crystal; symmetry; system; functional; remark; result
monoclinic Pd₂TiO₆; C2/m; -; DFT-r2SCAN; -; calculated minimum vertical gap between the valence and conduction bands 1.45 eV
tetragonal TlAlTe₂; I4/mcm; -; r2SCAN+rVV10; -; bulk elastic modulus 29 GPa
orthorhombic Sr₁₄Ge₁₁N₆; Pmn2₁; -; r2SCAN+rVV10, from the Fermi surface; -; average plasma frequency ωp 1.89 eV
La2Be2O5; C2/c; (001) surface; DFT-r2SCAN; -; E_surf 1.32 J/m²
cubic Mn₂FeSi; F4̄3m; -; DFT-r2SCAN; -; E_f -0.22 eV/atom
Rh2P; Fm-3m; -; r2SCAN with the coupling to phonons; -; r2SCAN Sommerfeld coefficient 2.53 mJ/(mol K²)
monoclinic CuAuO₂; P2₁/c; temperature: 600, bands: hse06, carriers: electrons, doping: 19; AMSET without the carriers' screening of phonons (r2SCAN's bands fitted to HSE06's, with spin-orbit coupling); -; "S (AMSET, ne = 10¹⁹ cm⁻³, T = 600 K) -460 μV/K; AMSET-calculated power factor (PF) at 600 K, maximised over electron concentration 22.9 μW/(cm K²); maximum n-type power factor along the best axis at 600 K (AMSET) 42.9 μW/(cm K²); ratio of the maximum n-type power factor along the best axis to the worst-axis power factor at the same carrier concentration (AMSET, 600 K) 4.0; zT_max (n-type, 600 K, assumed κ_lat) 0.86"
trigonal ZnHfN₂; P3m1; -; DFT-r2SCAN; -; bulk elastic modulus 200 GPa
rhombohedral TlInSe₂; R3̄m; temperature: 600, bands: hse06, carriers: electrons, doping: 19; r2SCAN's bands fitted to HSE06's (with spin-orbit coupling); -; bandgap of the input band structure (HSE06 with SOC) 0.34 eV
tetragonal ordered ZnSb₁.₅As₀.₅; P4₁; -; DFT-r2SCAN; -; volume 29.1 Å³ per atom
cubic Cu₁₂Ti₅O₁₆; I23; -; an optimally tuned hybrid with spin-orbit coupling; -; calculated Eg 4.44 eV
β-Sr₂VO₄; -; -; r2SCAN+U; -; "shear elastic modulus 40 GPa; elastic modulus 103 GPa"
rhombohedral Mg₄Ti₃TaN₈; R3̄m; -; DFT-r2SCAN; -; E_f -1.52 eV/atom
monoclinic YSc₅N₆; C2/m; -; DFT-r2SCAN; -; volume 11.9 Å³ per atom
CdZnAs4; P21/c; (100) surface; r2SCAN+rVV10; -; ionization potential (IP) 4.41 eV
spinel MnSc₂S₄; -; temperature: 300; Boltzmann equation in the hybrid HSE06; without scattering by spins; "Tr(κph)/3 at 300 K at the HSE06 level 9.6 W/m-K; lowest principal lattice thermal conductivity (LTC) at 300 K from an HSE06 phonon BTE calculation 9.59 W/m-K; ratio of largest to smallest principal lattice thermal conductivity at 300 K from the phonon Boltzmann equation at the HSE06 level 1.00"